{"formula": "H8Hf2SnZr", "sg": "R-3m, No. 166", "case": "1/1 superlattice", "xc": "PBEsol", "formation enthalpy [eV atom⁻¹]": -0.32}
{"formula": "ordered Cd0.5Zn0.5Te0.25Se0.5S0.25", "sg": "R3m, No. 160", "case": "2/2 superlattice", "xc": "PBEsol", "formation enthalpy [eV atom⁻¹]": -0.52}
{"formula": "Ge2PtTi", "sg": "Pmn21, No. 31", "xc": "PBEsol", "formation enthalpy [eV atom⁻¹]": -0.54}
{"formula": "Sb2Ta", "sg": "C2/m, No. 12", "xc": "PBEsol", "formation enthalpy [eV atom⁻¹]": -0.20}
{"formula": "C15 Pt2Sr", "xc": "PBEsol", "remark": "doubtful: it includes the strain energy of another functional's geometry", "formation enthalpy [eV atom⁻¹]": -0.82}
{"formula": "LiLaCdSbAs", "sg": "Pmmm", "case": "1 + 1 superlattice", "xc": "PBEsol", "formation enthalpy [eV atom⁻¹]": -0.68}
{"formula": "IrNi3", "sg": "R-3m, No. 166", "xc": "r²SCAN+rVV10", "remark": "doubtful: it includes the strain energy of another functional's geometry", "formation enthalpy [eV atom⁻¹]": 0.08}
{"formula": "AsBa2Br2P", "sg": "Pc, No. 7", "case": "4/4 superlattice", "xc": "WC", "remark": "doubtful: it includes the strain energy of another functional's geometry", "formation enthalpy [eV atom⁻¹]": -1.14}
{"formula": "ordered ZnSe0.5S0.5", "sg": "Cm, No. 8", "xc": "SevenNet-l3i5 (machine-learned potential)", "formation enthalpy [eV atom⁻¹]": -0.75}
{"formula": "ordered Ta0.5Nb0.5N", "sg": "Pmm2, No. 25", "case": "2/2 superlattice", "xc": "PBE", "formation enthalpy [eV atom⁻¹]": -1.14}
{"formula": "Ge4NiPd2Pt", "sg": "Pm, No. 6", "case": "2/2 superlattice", "xc": "WC", "remark": "doubtful: it includes the strain energy of another functional's geometry", "formation enthalpy [eV atom⁻¹]": -0.47}
{"formula": "KLaO6Ti2", "sg": "Pmm2, No. 25", "xc": "optB88-vdW", "formation enthalpy [eV atom⁻¹]": -3.57}